DFT results

formula & symmetry & system & theory & remark & enthalpy of formation [eV/atom] \\
\hline
orthorhombic Ta6W5Mo & Immm & - & PET-OMAD-S (machine-learned potential) & - & -0.09 \\
monoclinic SrRhO4 & C2/c & - & PBEsol & doubtful & -1.40 \\
Ta2NbP3 & R32 & - & r2SCAN+SOC & doubtful: it includes the strain energy of another functional's geometry & -1.05 \\
tetragonal BaSc4Al5 & P4/mmm & - & BEEF-vdW & doubtful: it includes the strain energy of another functional's geometry & -0.34 \\
tetragonal ScTiTaO6 & P4_2nm & - & PBEsol & - & -3.22 \\
rhombohedral BaLaNO & R3m & - & vdW-DF & doubtful: it includes the strain energy of another functional's geometry & -2.21 \\
monoclinic SrInClBr2 & P2_1/m & - & PET-OMAD-S (machine-learned potential) & - & -1.70 \\
hexagonal SnZnTe2 & P6_3mc & 2D form, 1L nanosheet & TM & doubtful: it includes the strain energy of another functional's geometry & -0.15 \\
monoclinic PbGe3STe2Se & Cm & - & LDA & - & -0.20 \\
orthorhombic Ti3VS8 & Immm & - & PBEsol & - & -1.14 \\
MgAg3Ga3 & R-3m & - & r2SCAN+SOC & doubtful: it includes the strain energy of another functional's geometry & 0.01 \\
monoclinic Bi3SbO6 & Pc & - & PBEsol & - & -1.31 \\
MgPbSe2 & R3m & - & r2SCAN & - & -0.98 \\
Nb2VC2 & P4/mbm & - & r2SCAN & - & -0.42 \\
orthorhombic Sr4TaSbN2O6 & Amm2 & - & HSE06 & - & -2.27 \\
monoclinic Ta2W2S7Se & Cm & - & r2SCAN+D3(BJ) & - & -1.10 \\
HfSTe & P2/m & sheet, 1 layer & PET-MAD-S 1.6+D3(BJ) (machine-learned potential) & - & -1.34 \\
orthorhombic Nb6AgHg3 & Amm2 & - & optB88-vdW & doubtful: it includes the strain energy of another functional's geometry & 0.14 \\
monoclinic AuTlBr4 & C2/m & - & SG4 & doubtful: it includes the strain energy of another functional's geometry & -0.45 \\
K2FeRuO6 & R-3m & - & PBEsol & - & -1.29 \\
orthorhombic Ir5Pt & Cmmm & - & HSE06 & doubtful: it includes the strain energy of another functional's geometry & 0.05 \\
tetragonal Zr4PtCu & P4/mmm & - & optB88-vdW & doubtful: it includes the strain energy of another functional's geometry & -0.47 \\
tetragonal Zr3Pd4Sb4 & I-42m & - & LDA & doubtful: it includes the strain energy of another functional's geometry & -0.74 \\
tetragonal CaCo2BP & I4mm & - & LDA & doubtful: it includes the strain energy of another functional's geometry & -0.67 \\